{"formula": "tetragonal HfSiO4", "sg": "I41/amd", "case": "Ti_Hf-P_Si complex, q = 0, C2v", "xc": "r²SCAN", "average distance between the defect P atom and 4 neighboring O atoms [Å]": 1.537, "net μ_spin [μB]": 1}